First-principles data

- SrCaMg2Sn2 [P-3m1, no. 164]: r²SCAN bulk modulus 38 GPa
- NiCoTe2 [Ibam]: r2SCAN+rVV10 bulk modulus 36 GPa